First-principles data

We ran PBEsol on HSE06 geometries on Be on B's site next to Be on B's site in h-BN (P63/mmc) (at the measured lattice, charge -1, spin 1/2, about C2 symmetry, nucleus: N with 1 B at 1.41 Å and 2 Be at 1.58 Å, with the most spin) and found that its ¹⁴N isotropic hyperfine coupling constant is 9.81 MHz, its axial part b of the ¹⁴N hyperfine interaction (A∥ = a_iso + 2b) is 27.1 MHz, its ¹⁴N nuclear quadrupole coupling constant is 4.84 MHz and its integrated spin magnetization in the atom's Voronoi volume is 0.543 electrons.
When the C–C complex (CN–CN) in 2H-AlN (charge +1, spin 1/2, about Cs symmetry, nucleus: N with 4 Al at 1.88 to 1.90 Å, 3.23 Å from the atom with the most spin, mean of 2 alike) is calculated with HSE06 (remark: this charge is never the stable one), the ¹⁴N isotropic hyperfine coupling constant is 3.92 MHz, the axial part b of the ¹⁴N hyperfine interaction (A∥ = a_iso + 2b) is 1.15 MHz, the ¹⁴N nuclear quadrupole coupling constant is -0.33 MHz, the asymmetry parameter of the electric-field-gradient (EFG) tensor is 0.26, the integrated spin magnetization in the atom's Voronoi volume is 0.021 electrons and the l = 0 projected spin population in the atom's PAW sphere is 0.002 electrons.
When the Li–Li complex (Li_{i}–Li_{Ga}) in wurtzite GaN (charge 0, spin 1/2, about Cs symmetry, nucleus: N with 4 Ga at 1.93 to 1.95 Å, 2.98 Å from the atom with the most spin, mean of 2 alike) is calculated with HSE06, the ¹⁴N isotropic hyperfine coupling constant is 3.74 MHz, the axial part b of the ¹⁴N hyperfine interaction (A∥ = a_iso + 2b) is 3.15 MHz, the ¹⁴N nuclear quadrupole coupling constant is 0.38 MHz, the asymmetry parameter of the electric-field-gradient (EFG) tensor is 0.39, the integrated spin magnetization in the atom's Voronoi volume is 0.055 electrons and the l = 0 projected spin population in the atom's PAW sphere is 0.002 electrons.